Simulation summary

formula  functional  theoretical density [g/cm3]  energy relative to competing phases [meV/atom]  cohesion energy [eV atom⁻¹]
β-trilithium vanadate  r2SCAN meta-GGA  2.69  -154  5.15